Simulation summary

KGaF4 (space group I-4m2)
functional: PET-MAD-S 1.6 (machine-learned potential)
formation energy: -2.9 eV/atom

GeSi7 (space group R3m)
functional: PET-OMat-S (machine-learned potential)
formation energy: 0.0 eV/atom

ordered Hf0.5Zr0.5I4 (space group P2)
functional: SevenNet-0+D3(BJ) (machine-learned potential)
formation energy: -1.3 eV/atom

ordered Ta0.2Nb0.8P (space group P-6m2)
functional: DFT-PBEsol
formation energy: -1.1 eV/atom

WTiO5 (space group I4mm)
functional: DFT-PBE
remark: doubtful: it includes the strain energy of another functional's geometry
formation energy: -2.4 eV/atom

Nb4SbAsP2 (space group Pc)
functional: DFT-PBEsol
formation energy: -0.7 eV/atom

ordered Ga0.5Al1.5O3 (space group R3)
functional: DFT-PBEsol
formation energy: -2.8 eV/atom

GaSc2N3 (space group I4/mmm)
functional: AM05
remark: doubtful: it includes the strain energy of another functional's geometry
formation energy: -1.5 eV/atom

In3BiO6 (space group R3)
functional: RPBE
remark: doubtful: it includes the strain energy of another functional's geometry
formation energy: -1.3 eV/atom

Sn2K2CS (space group P3m1)
functional: DFT-PBEsol
remark: doubtful: it includes the strain energy of another functional's geometry
formation energy: 0.1 eV/atom

SnSi4C5 (space group P3m1)
functional: DFT-PBEsol
formation energy: 0.0 eV/atom

BiSb3SeTe5 (space group Cm)
functional: PET-OMAD-S (machine-learned potential)
remark: doubtful: it includes the strain energy of another functional's geometry
formation energy: -0.1 eV/atom

TiZr2HfN4 (space group Imma), Imma order with 62% unlike pairs
functional: PET-OMAD-S (machine-learned potential)
formation energy: -1.9 eV/atom

Cu3Ir3V2 (space group P-4m2)
functional: MS2
remark: doubtful: it includes the strain energy of another functional's geometry
formation energy: -0.2 eV/atom

PtZrSe4 (space group C2/m)
functional: DFT (LDA)
formation energy: -0.8 eV/atom

Cr7VN8 (space group P3m1)
functional: optB88-vdW
remark: doubtful: it includes the strain energy of another functional's geometry
formation energy: -1.0 eV/atom

Ga5NSb4 (space group I-4)
functional: PET-MAD-S 1.6 (machine-learned potential)
formation energy: -0.2 eV/atom

SnCO4 (space group P2)
functional: WC
remark: doubtful: it includes the strain energy of another functional's geometry
formation energy: -1.1 eV/atom

HfPbO2S (space group P4/mmm)
functional: DFT-PBE
remark: doubtful: it includes the strain energy of another functional's geometry
formation energy: -2.0 eV/atom

GeTeO4 (space group Cmmm)
functional: MACE-MPA-0+D3(BJ) (machine-learned potential)
formation energy: -1.4 eV/atom

8H-ZnS, started as P63mc (form 1)
functional: rev-vdW-DF2
remark: doubtful: it includes the strain energy of another functional's geometry
formation energy: -0.9 eV/atom
measured: ZnS (zinc blende, F-43m): formation enthalpy -203 kJ/mol, or -1.05 eV/atom (298 K)

GaIn3Te2Se2 (space group F222)
functional: DFT-PBE
formation energy: -0.3 eV/atom

Cd4S2SeTe (space group P3m1)
functional: DFT-PBE
formation energy: -0.6 eV/atom

B6N5Sb (space group Cm)
functional: PET-OMAD-S (machine-learned potential)
remark: doubtful: it includes the strain energy of another functional's geometry
formation energy: -0.7 eV/atom

NaLaTi2O6 (space group Cmmm)
functional: DFT-PBE
remark: doubtful
formation energy: -3.0 eV/atom

HgCaCl4 (space group P-4m2)
functional: PBEsol+D3(BJ)
remark: doubtful: it includes the strain energy of another functional's geometry
formation energy: -1.6 eV/atom

TaSbS5 (space group I4mm)
functional: MACE-MPA-0 (machine-learned potential)
formation energy: -0.1 eV/atom

SnNb2O6 (space group R3)
functional: RPBE
remark: doubtful: it includes the strain energy of another functional's geometry
formation energy: -2.2 eV/atom

collapsed tetragonal Fe2LaAs2 (space group I4/mmm)
functional: DFT-PBEsol
formation energy: -0.7 eV/atom

MoWRe2O12 (space group P4mm)
functional: DFT-PBEsol
formation energy: -1.9 eV/atom

MnMo (space group R-3m)
functional: DFT-PBE
remark: not the ground state
formation energy: 0.3 eV/atom

Au2PbO4 (space group I4_1/a)
functional: MACE-MPA-0 (machine-learned potential)
formation energy: -0.6 eV/atom